Computed values

Task: estimate the rev-vdW-DF2 result for ZnF2 adsorbed on Rh(111) (remark: some starts fell apart, so it may be short-lived).
Answer: minimum bond length from adsorbed-species zinc to surface rhodium 2.60 Å, minimum bond length from adsorbed-species fluorine to surface rhodium 2.08 Å and longest Zn-F bond length in the adsorbate 2.03 Å